bare TiN(100) slab, reaction HfCp2Cl2 → Hf(C5H5)Cl2* + C5H5* (HfCp2Cl2 = dichlorobis(cyclopentadienyl)hafnium), 1.16 nm² surface unit cell, gas-phase pressure of 10 Pa / transition-state theory on optB88-vdW//r²SCAN+rVV10 (remark: r2SCAN+rVV10 missed its lab check on sticking probabilities; the path was followed in a higher electronic state) / log10 of the net rate per site in s⁻¹ at 150 °C, ignoring competing reactions: 0.2 / log10 of the net rate per site in s⁻¹ at 250 °C, ignoring competing reactions: 0.6 / log10 of the net rate per site in s⁻¹ at 350 °C, ignoring competing reactions: 0.3 / log10 of the net rate per site in s⁻¹ at 450 °C, ignoring competing reactions: 0.2
dissociation of adsorbed CH3CH into adsorbed CH2CH and H on Ru(10-15) / optB88-vdW//rev-vdW-DF2 (remark: not checked against measurements) / ΔE of reaction with adsorbates at infinite separation: -0.16 eV
InF3(01-12) surface, ligand transfer F* + HCl → Cl* + HF, which hands Cl to a top In atom (originally bonded to 6 F), surface area of 1.17 nm² per cell / ωB97M-V//r²SCAN+rVV10 (remark: r2SCAN+rVV10 missed its lab check on barriers) / intrinsic activation energy (relative to the adsorbed reactant): 0.11 eV / transition-state energy relative to the separated reactants: -0.23 eV / activation energy of the reverse reaction, measured from the adsorbed products: 0.70 eV / overall barrier including desorption (largest rise from any state to a later one): 0.60 eV
F on O's site in amorphous InGaZnO4, at an O site originally bonded to Ga at 1.93 Å, Zn at 1.95 Å, Ga at 1.97 Å / DD-PBE0 (remark: a learned potential made the glass; not checked against measurements; one site in one model; includes a lasting rearrangement of the glass) / (+1/-1) thermodynamic transition level below the conduction band edge: -0.61 eV
C [Fd-3m, cubic], N_{i}, 1×10²⁰ cm⁻³ of defects in the +1 charge state, neglecting phonon-carrier scattering / HSE06 (partly with r²SCAN force constants) + T-matrix and Boltzmann transport (remark: the same calculation in r2SCAN missed its lab check on dopants that give free carriers; from a small supercell, whose images affect the defect strongly) / κph at 300 K for a 20 nm phonon-boundary scattering length: 61.3 W/mK / κph at 300 K for a 100 nm phonon-boundary scattering length: 156 W/mK / κph at 300 K for a 1000 nm phonon-boundary scattering length: 285 W/mK
(101)-oriented α-cristobalite SiO2 with a single-silanol surface concentration of 4.9 × 10¹⁴ cm⁻², C atom (in a molecule with no bond to the surface; bonded to 3 H and C) of intact adsorbed BuOH, surface coverage 0.61 nm⁻² / r²SCAN ΔSCF on r²SCAN+rVV10 geometries (remark: not checked against measurements) / core-level C 1s binding-energy shift (relative to C bonded to 3 H and C in gaseous BuOH): -0.15 eV / initial-state part of the C 1s shift (relative to C bonded to 3 H and C in gaseous BuOH): 0.47 eV / final-state (screening) part of the C 1s shift (relative to C bonded to 3 H and C in gaseous BuOH): -0.62 eV
thermal atomic layer deposition of Mo on Mo(110) using MoOF4, HI and H2, pulsed in that order, doses: 10 Pa for 2 s then 100 Pa for 10 s then 100 Pa for 10 s, with 5 s purges / a mean-field microkinetic model on r²SCAN+rVV10//rev-vdW-DF2 (worse than guessing on published processes) (remark: this model missed its lab check; saturation is unsure, as dense layers rebuild the surface; no growth of Mo, with solid MoI2 favoured; that may be false, as this functional puts deposition too far uphill) / net Mo loading per cycle at T = 100 °C: 0.00 atoms/nm²
CuAu-ordered GaAlAs2 [P-4m2], Rh on Ga's site, an ordered alloy / DD-RSH-CAM / shortest Rh–As bond length, q = -1: 2.45 Å / Rh displacement from the ideal lattice site, charge state -1: 0.02 Å / shortest Rh–As bond length, q = -2: 2.44 Å / Rh displacement from the ideal lattice site, charge state -2: 0.15 Å
the gas-phase dissociative electron attachment e⁻ + CoHF2 → CoHF + F⁻ / B2GP-PLYP-D3(BJ)//ωB97X-D3(BJ) (remark: not checked against measurements; spin-contaminated) / Eth (thermochemical, 0 K): -0.03 eV
wurtzite AlN [P63mc], O on N's site next to a vacancy of Al, charge +1, spin 3/2, about Cs symmetry, nucleus: Al with 4 N at 1.87 to 1.88 Å, 1.88 Å from the atom with the most spin, mean of 2 alike, the higher in isotropic coupling's size of 2 such / PBEsol on HSE06 geometries (remark: a state with opposed spins is lower; the ground state is unsure; the isotropic part lacks core polarization) / a_iso(²⁷Al): -8.60 MHz / b(²⁷Al) = (A∥ − A_iso)/2: 0.37 MHz
Ta [Im-3m], Cu migration by the vacancy mechanism, path: the lowest for long-range travel, on Ta's site, paired with a vacancy of Ta / RPBE / Em: 0.95 eV
HfZrO4 [Cmmm, orthorhombic], B_{i}, atoms exchanged with reservoirs of the pure elements / rev-vdW-DF2 with HSE06 band edges (remark: a lower state may be missing; not checked against measurements) / E_form (EF at midgap): -1.25 eV / thermodynamically stable charge state at EF = E_VBM + Eg/2: 3 e
an isolated pair of neutral K and Tc atoms, lowest electronic state found / scalar-relativistic r²SCAN / energy separation of the two lowest-lying electronic configurations found at an internuclear distance of 0.35 Å: 0.01 eV / energy separation of the two lowest-lying electronic configurations found at an internuclear distance of 0.4 Å: 0.57 eV / energy separation of the two lowest-lying electronic configurations found at an internuclear distance of 0.45 Å: 0.49 eV / energy separation of the two lowest-lying electronic configurations found at an internuclear distance of 1 Å: 0.20 eV / energy separation of the two lowest-lying electronic configurations found at an internuclear distance of 1.1 Å: 0.63 eV / energy separation of the two lowest-lying electronic configurations found at an internuclear distance of 1.2 Å: 0.56 eV
freestanding corundum-type Al2O3 (α phase, R-3c) nanosheet with (0001) faces and a thickness of 8 cation layers, Miller indices referred to a 4.8 × 4.8 × 13.0 Å cell, 1 NH3 adsorbed per 20 Å² surface cell on each side / r²SCAN+rVV10 (remark: not checked against measurements; the lowest empty level may be a vacuum state; sensitive to the arrangement of H; the k-mesh can miss a band edge) / average electron affinity (EA) of the top and bottom surfaces: 0.49 eV / theoretical energy gap (counting any surface states): 2.29 eV
the aqueous cleavage of the Si-C bond of Si(OH)3-CH2OH (a cluster model of a low-k film, as made or after a plasma) by water, 3 further explicit waters, in pure water, an alternative to the lowest path found, associative path / LC-ωPBE-D3(BJ)/SMD//B3LYP-D4 (remark: this method missed its lab check) / ΔG‡(25 °C, largest rise from reactants or any earlier minimum): 183.0 kJ/mol
free pair of neutral zirconium and cadmium atoms, ΔE = E_pair − ΣE_atom, lowest electronic state identified / scalar-relativistic r²SCAN (remark: not checked against measurements; r2SCAN's free Zr atom has a configuration that isn't the lowest in CCSD(T)) / interatomic potential energy U(r) at r = 1.1 Å: 138.8 eV / interatomic potential energy U(r) at r = 1.2 Å: 91.84 eV / interatomic potential energy U(r) at r = 1.3 Å: 61.74 eV / interatomic potential energy U(r) at r = 1.4 Å: 42.01 eV / interatomic potential energy U(r) at r = 1.5 Å: 28.89 eV / interatomic potential energy U(r) at r = 1.6 Å: 19.83 eV